DFT results

At the GGA-PBEsol level, a neutral aluminum-on-ruthenium antisite defect (8-fold site) in orthorhombic Al4CuRu3 (space group Pmmm, No. 47) (32-site supercell) shows an electronic density of states near the Fermi level (within about 0.4 eV) of 0.319 states/eV per atom.